Calculated properties

r2SCAN+rVV10 run on SrS(100) [Fm-3m]/SnF3(100) [Fm-3m] stack finished: work of separation = 0.810 J/m², shortest distance across the interface = 2.42 Å, interfacial dipole = -2.03 eV